DFT results

Formula & Space group & System & Theory & Remark & Result \\
\hline
anatase TiO2 with 1 In for Ti and 1 interstitial Li in 8 formula units & - & lowest arrangement found, stress-free, space group Cm, the ideal anatase cell's axes a ≤ b, single domain at 0 K and fixed strain & LDA & the same calculation in r2SCAN+rVV10 missed its lab check; functionals disagree over twofold along one direction & orientationally averaged static dielectric constant 60.5; static relative permittivity along the a axis 64.5; static dielectric tensor component ε$_{bb}$ 91.5; c-axis static κ 25.6 \\
Langmuir–Hinshelwood reaction of Ru(acac)2 with atomic oxygen to give Ru(CH$_3$C(O)CHC(CH$_2$)O)(acac)* and OH* on the Ru(0001) facet & - & acac: acetylacetonate & rev-vdW-DF2 & this method puts whole depositions too far uphill & ΔE$_r$ (each adsorbed species calculated separately) 0.06 eV \\
4H-SiC & #186 & B-for-Si substitution, lowest-energy configuration for each charge state & HSE06 & it may have changed its form; not checked against measurements & strain-induced shift in formation energy under -2% in-plane biaxial strain on (001), charge state q = 0 -370 meV \\
an O vacancy near the interface of amorphous HfO2 on amorphous In3GaZn2O8 & - & 6.4 Å into the amorphous In3GaZn2O8 from interface 1, at a site bonded to 1 Ga + 2 In + 1 Zn & HSE06 & one site in one model; one charge is only metastable; the glass itself may hold the carrier; a lower structure may be missing; this method missed its lab check; includes rebonding & mass-weighted displacement ΔQ between charge states +2 and 0 20.7 amu^½ Å \\
SeF⁻ + H dissociation channel of isolated SeHF⁻ & - & - & ωB97M-V//ωB97X-D3(BJ) & not checked against measurements & fragmentation energy at 0 K 1.93 eV \\
beta-Si$_3$N$_4$ & #176 & O–P defect pair (O$_\text{N}$–P$_\text{Si}$), q = +1, S = 1/2, 3-fold coordinated N site with a mean Si–N distance of 1.73 Å, approximate Cs symmetry & r²SCAN on HSE06 geometries & this charge is never the stable one & total spin-up minus spin-down population of the N atoms 0.45 electrons; total spin-up minus spin-down population of the O atoms 0.00 electrons; total spin-up minus spin-down population of the P atoms 0.53 electrons; total spin-up minus spin-down population of the Si atoms 0.03 electrons \\
the reaction CH3N(CH2)CHCHN(CH2)CH2* → CH3N(CH)CHCHN(CH2)CH2* + H* on Ni-terminated δ-Ni2Si(100) (axes b < a < c) & - & - & optB88-vdW//rev-vdW-DF2 & not checked against measurements & ΔE$_r$ (each adsorbed species calculated separately) 0.53 eV \\
Ge-substituted anatase TiO$_2$ (2 Ge on Ti sites per 8 formula units) & - & single SQS, zero stress, space group C2/m & r²SCAN+rVV10 & not checked against measurements & average length of the bonds to titanium 1.943 Å; d$_{min}$ of Ti bonds 1.915 Å; Ti-site ECoN 6; maximum Ti displacement from the ideal position 0.03 Å; average length of the bonds to germanium 1.894 Å; d$_{min}$ of Ge bonds 1.883 Å \\
gas-phase reaction Mo(NEtMe)5 → MoH(NEtMe)4 + MeN=CHMe & - & - & ωB97M(2)//PBE0-D3(BJ) & not checked against measurements & reaction enthalpy at 298 K 101.6 kJ mol⁻¹ \\
amorphous InGaZnO4 & - & Ga atom (bonded to 4 O; 3.70 Å from the defect) at an O vacancy holding one H (charge +1; as H on metal; the missing O was bonded to 2 In and 1 Ga; nearest metals Ga at 1.8 Å, In at 2.2 Å, In at 3.0 Å, Ga at 3.7 Å and Ga at 3.7 Å) & r2SCAN & not checked against measurements; a learned potential made the glass; without the cell's charged background, about 0.2 eV higher per unit of positive charge; with the core hole its sign may differ & initial-state contribution to the Ga 1s binding energy shift from the average over Ga atoms in the defect-free film -0.41 eV; ΔE$_B$(Ga 1s, initial state) with respect to the same site in the defect-free cell 0.04 eV \\
amorphous TiO2 with 4.1 OH per nm² & - & reaction HfI4 → HfI3* + I*, 1.46 nm² cell & r²SCAN+rVV10 & this method missed its lab check on barriers; one patch of a glass that a learned potential made & reaction barrier from the adsorbed state 0.80 eV; TS energy relative to separated reactants -1.46 eV \\
NaTl-type LiZn & Fd-3m & - & r2SCAN & not checked against measurements & total Fermi surface area, summed over both spins 36.1 Å⁻²; mean Fermi velocity v$_F$ 11.3 ×10⁵ m/s; electronic density of states at the Fermi energy, N(E$_F$) 0.293 states/(eV atom) \\